Cs2La2SnPbF12 [No. 143] | vdW-DF-cx (remark: doubtful: it includes the strain energy of another functional's geometry) | formation energy referenced to the P321 phases of CsLaPbF6 and CsLaSnF6: 3.445 meV/atom